Simulation summary

GeS2 (P42/nmc), -3% biaxial strain in the (001) plane / DFT (LDA) / strain energy: 16.67 meV atom⁻¹ / ⟨σ∥⟩ (tension positive): -4.486 GPa
monoclinic Ge₃SiO₈ (C2, monoclinic), +0.8% (010) biaxial strain / PET-MAD-S 1.6+D3(BJ) (machine-learned potential) / strain energy: 0.243 meV atom⁻¹ / ⟨σ∥⟩ (tension positive): 0.354 GPa
cubic titanium oxide TiO₂ (Fd3̄m, cubic), uniaxially strained by -2.4% along [001] / PET-MAD-S 1.6 (machine-learned potential) / strain energy: 1.261 meV atom⁻¹ / uniaxial normal stress (compression negative): -0.662 GPa
orthorhombic TaMo₅ intermetallic (Cmmm, orthorhombic), (001) biaxial strain, ε∥ = +2%, ε⊥ = 0 / DFT-PBE (remark: doubtful) / strain energy: 22.02 meV atom⁻¹
MoCrC2 (P63/mmc), +1% biaxial strain in the (0001) plane, other dimensions held / DFT-PBEsol / strain energy: 4.400 meV atom⁻¹ / ⟨σ∥⟩ (tension positive): 7.679 GPa
wurtzite AlSb, [112̄0], [0001] shear strain component = +1.5% / DFT-PBEsol / strain energy: 0.467 meV atom⁻¹ / shear stress component: 0.342 GPa
rhombohedral lithium tantalum niobium oxide Li₂TaNbO₆ (R3, rhombohedral), uniaxially strained by +4.5% along [11̄00] / DFT-PBEsol / strain energy: 10.85 meV atom⁻¹ / uniaxial normal stress (compression negative): 7.457 GPa
trigonal indium gallium arsenide InGaAs₂ (P3m1, trigonal), -3% (101̄0) biaxial strain / DFT-PBE / strain energy: 17.81 meV atom⁻¹ / ⟨σ∥⟩ (tension positive): -3.595 GPa
monoclinic Al₂GaInAs₂Sb₂ (Pm, monoclinic), +1.2% (001) biaxial strain / SevenNet-l3i5 (machine-learned potential) / strain energy: 2.126 meV atom⁻¹ / ⟨σ∥⟩ (tension positive): 0.997 GPa
PtNi2Al3 (Fmm2), +2.4% uniaxial strain along [100] / CHGNet 0.3.0 (machine-learned potential) / strain energy: 2.930 meV atom⁻¹ / uniaxial normal stress (compression negative): 2.941 GPa
FeCoPtNi (Pmmm), -1.5% uniaxial strain along [010] / EAM (force field) / strain energy: 0.486 meV atom⁻¹ / uniaxial normal stress (compression negative): -0.849 GPa
orthorhombic ZrCoN₂Cl (F222, orthorhombic), +3.6% (001) biaxial strain / MACE-MPA-0 (machine-learned potential) (remark: doubtful) / strain energy: 8.245 meV atom⁻¹ / ⟨σ∥⟩ (tension positive): 1.873 GPa
rhombohedral magnesium zinc oxide MgZnO₂ (R3m, rhombohedral), (0001) biaxial strain, ε∥ = +2.4%, ε⊥ = 0 / revPBE+D3 / strain energy: 11.60 meV atom⁻¹ / ⟨σ∥⟩ (tension positive): 5.881 GPa
monoclinic In₄S₅Se (C2, monoclinic), +1% strain along [100], no Poisson relaxation / DFT (LDA) / strain energy: 0.848 meV atom⁻¹ / uniaxial normal stress (compression negative): 1.226 GPa
tetragonal Hg₂STe (P4̄m2, tetragonal), uniaxially strained by +0.5% along [001] / PET-OMAD-S+D3(BJ) (machine-learned potential) / strain energy: 0.067 meV atom⁻¹ / uniaxial normal stress (compression negative): 0.152 GPa
monoclinic hafnium titanium vanadium oxide Hf₂TiVO₈ (Cm, monoclinic), +2.4% (001) biaxial strain / DFT-PBEsol (remark: doubtful) / strain energy: 11.41 meV atom⁻¹
CoCu3 (R-3m), -4.5% biaxial strain in the (11-20) plane, other dimensions held / MEAM (force field) / strain energy: 64.32 meV atom⁻¹ / ⟨σ∥⟩ (tension positive): -22.07 GPa
tetragonal ZrHfSi₂O₈ (I4̄m2, tetragonal), -1.5% (001) biaxial strain / DFT (LDA) / strain energy: 6.603 meV atom⁻¹ / ⟨σ∥⟩ (tension positive): -6.847 GPa
SrCaTi2O6 (Cmcm), +2% biaxial strain in the (001) plane / CHGNet 0.3.0+D3(BJ) (machine-learned potential) / strain energy: 7.775 meV atom⁻¹ / ⟨σ∥⟩ (tension positive): 5.352 GPa
LiScS2 (R-3m), -2% biaxial strain in the (0001) plane / DFT-r2SCAN / strain energy: 7.509 meV atom⁻¹ / ⟨σ∥⟩ (tension positive): -3.463 GPa
trigonal lead oxide Pb₆O (P3̄1c, trigonal), -2% (0001) biaxial strain / MACE-MPA-0 (machine-learned potential) / strain energy: 3.458 meV atom⁻¹ / ⟨σ∥⟩ (tension positive): -1.029 GPa
In₂SeS, sheet, uniaxial Δa/a0 = +4.8% at fixed transverse dimensions, with a the shortest lattice vector / DFT-PBE / strain energy: 11.08 meV atom⁻¹ / uniaxial stress (tension positive): 2.280 N/m
BiSbSeTe2, sheet, -1.5% biaxial strain in its plane / PET-OMAD-S (machine-learned potential) / strain energy: 2.834 meV atom⁻¹ / mean in-plane stress (σxx + σyy)/2 (negative in compression): -1.006 N/m
Sn2OH2 (C2/m), -1.5% biaxial strain in the (010) plane / DFT (LDA) / strain energy: 1.835 meV atom⁻¹ / ⟨σ∥⟩ (tension positive): -1.390 GPa
Hf₂Y₂O₇ pyrochlore, uniaxially strained by -2% along [001] / DFT-PBE / strain energy: 4.443 meV atom⁻¹ / uniaxial normal stress (compression negative): -5.229 GPa
monoclinic MgI₂O₆ (P2₁, monoclinic), [010], [001] shear strain component = +4.5% / DFT-PBE / strain energy: 2.435 meV atom⁻¹ / shear stress component: 1.094 GPa
trigonal mercury zinc selenide HgZnSe₂ (P3m1, trigonal), [112̄0], [11̄00] shear strain component = +1.5% / DFT-PBEsol / strain energy: 0.273 meV atom⁻¹ / shear stress component: 0.245 GPa
monoclinic zirconium titanium oxide ZrTiO₄ (Cm, monoclinic), uniaxially strained by -0.8% along [010] / DFT-PBEsol / strain energy: 0.561 meV atom⁻¹ / uniaxial normal stress (compression negative): -1.445 GPa
trigonal magnesium zinc oxide MgZn₅O₆ (P31m, trigonal), +2% (101̄0) biaxial strain / DFT-PBEsol / strain energy: 5.304 meV atom⁻¹ / ⟨σ∥⟩ (tension positive): 3.823 GPa
K8LiAlP4 (C2/m), +0.5% biaxial strain in the (010) plane / SevenNet-l3i5 (machine-learned potential) / strain energy: 0.147 meV atom⁻¹ / ⟨σ∥⟩ (tension positive): 0.126 GPa
tetragonal SnSi₄Ge₅ (I4̄m2, tetragonal), +1.5% (001) biaxial strain / PET-OMAD-S (machine-learned potential) / strain energy: 3.316 meV atom⁻¹ / ⟨σ∥⟩ (tension positive): 1.537 GPa
tetragonal hafnium zirconium nitride HfZr₃N₄ (P4/mmm, tetragonal), +1.2% (001) biaxial strain / RPBE (remark: doubtful: it includes the strain energy of another functional's geometry) / strain energy: -0.940 meV atom⁻¹